Computed values

| Formula | Case | Functional | Remark | G_rel of intermediate 2 (adduct, 25 °C, reference: reactants at infinite separation) [kJ mol⁻¹] |
|---|---|---|---|---|
| aqueous cleavage of the Si-O bond of Si-OH at a corner of the cage Si4O6, whose other corners bear H (a cluster model of SiO2) by water (helped by H3PO4) | plus 3 explicit H2O, etchant conc. 1 M, proceeding associatively | LC-ωPBE-D3(BJ)/SMD//B3LYP-D4 | this method missed its lab check; a structure keeps a stray imaginary mode | 52.0 |